crystal  case  functional  remark  thermodynamic threshold (T = 0 K) [eV]
the gas-phase dissociative ionization e⁻ + TiCpMe3 → TiMe3 + Cp⁺ + 2 e⁻  -  r²SCAN-D4//ωB97X-D3(BJ)  not checked against measurements  11.92
OH⁻ formation from LaI2(OH) by gas-phase DEA with loss of neutral LaI2  -  PBE0-D3(BJ)//ωB97X-D3(BJ)  not checked against measurements  3.79
dissociative ionization of gaseous MoF(NH2) to MoF⁺ + NH2 + 2e⁻ by electron impact  -  B2GP-PLYP-D3(BJ)//ωB97X-D3(BJ)  not checked against measurements  11.45
the gas-phase dissociative electron attachment e⁻ + Sn(O)Me → SnMe + O⁻  -  CCSD(T)//ωB97X-D3(BJ)  not checked against measurements  2.26
the gas-phase dissociative ionization e⁻ + HCOCl → ClCO + H⁺ + 2 e⁻  -  B2GP-PLYP-D3(BJ)//ωB97X-D3(BJ)  not checked against measurements  17.36
gas-phase ion-pair formation e⁻ + GaMe2(tBu) → GaMe2⁻ + tBu⁺ + e⁻  -  B2GP-PLYP-D3(BJ)//ωB97X-D3(BJ)  not checked against measurements  8.52
F⁻ + Ga(OH)2⁺ ion-pair channel of gas-phase GaF(OH)2 under electron impact  -  PBE0-D3(BJ)//ωB97X-D3(BJ)  not checked against measurements  9.75
electron-impact dissociative attachment of AsHCl2 gas forming AsCl2 and H⁻  -  CCSD(T)//ωB97X-D3(BJ)  not checked against measurements  2.06
the gas-phase dissociative ionization e⁻ + Rh(acac)(C4H6) → Rh(acac)⁺ + 1,3-C4H6 + 2 e⁻  acac: acetylacetonato, ligand: butadiene  r²SCAN-D4//ωB97X-D3(BJ)  not checked against measurements  10.11
the gas-phase dissociative ionization e⁻ + GeMe2I2 → GeMe2I⁺ + I + 2 e⁻  -  PBE0-D3(BJ)//ωB97X-D3(BJ)  not checked against measurements  9.69
gas-phase dissociative ionization e⁻ + MnMe(CO)3 → MnMe(CO)2⁺ + CO + 2 e⁻  -  ωB97M-V//ωB97X-D3(BJ)  not checked against measurements; far from the other functionals; a ground state's spin is unsure  6.96
gas-phase ion-pair formation e⁻ + InBr3(PMe3) → InBr3⁻ + PMe3⁺ + e⁻  -  B2GP-PLYP-D3(BJ)//ωB97X-D3(BJ)  not checked against measurements  6.83
gas-phase dissociative ionization e⁻ + Hf(NMe2)2(OMe) → Hf(NMe2)2⁺ + OCH3 + 2 e⁻  -  r²SCAN-D4//ωB97X-D3(BJ)  not checked against measurements  10.58
I⁻ formation from gas-phase PI by electron attachment with loss of atomic P  -  B2GP-PLYP-D3(BJ)//ωB97X-D3(BJ)  not checked against measurements  -0.79
gas-phase dissociative electron attachment e⁻ + AlH2(OEt) → AlH2⁻ + OEt  -  ωB97M-V//ωB97X-D3(BJ)  not checked against measurements; a structure keeps a stray imaginary mode  3.83
S⁻ formation from gas-phase HfS by electron attachment with loss of atomic Hf  -  CCSD(T)//ωB97X-D3(BJ)  not checked against measurements; includes a large, rough spin-orbit shift; an atom's spin-orbit lowering may be too small  4.01